Compound, Symmetry, Functional, Formation energy [eV per atom]
monoclinic Mg₇Ti₁₀N₁₈, "C2, no. 5", r2SCAN, -1.57
triclinic Cu₁₆B₁₅AsSe₁₆S₁₆, "P1, no. 1", r2SCANh, -0.31
orthorhombic Zn₃(AsO₄)₂, "Cmce, no. 64", HSE06, -1.41
orthorhombic CuPdO₂, "Pmmm, no. 47", r2SCAN, -0.68